Simulation summary

[WC] Sr6CSeCl6 (P4/mmm): volume = 29.1 Å³ per atom
[r²SCAN] rhombohedral Cd6HgSe5Te2 (No. 160): formation energy per atom = -0.62 eV/atom
[r²SCAN] tetragonal Cd4SnSeTe4 (No. 139), on the lattice of SnGe4SeTe4: average nearest-neighbor distance = 2.960 angstrom, mean distance d_avg of the 6 nearest atoms from the Cd site = 2.993 angstrom
[HSE06] tetragonal Mo8V (No. 139): formation energy per atom = -0.06 eV/atom
[HSE12s] CuAlTe2 (I-42d): computed lowest direct band-gap energy E_dir = 2.350 eV; vs expt.: band gap 2.06 eV (chalcopyrite, 300 K)
[r²SCAN] tetragonal ordered ScHf2.5Zr0.5N4 (No. 139), -1% biaxial strain in the (110) plane: volume = 11.3 Å³ per atom
[r²SCAN] scheelite-type VLuO4 (No. 88): harmonic mean of the directional hole effective masses = 2.107 m_e
[HSEsol] Co5PtNi2 (I4/mmm) (remark: doubtful: the run may have ended in a false, metastable or unconverged electronic or spin state): volume = 11.4 Å³ per atom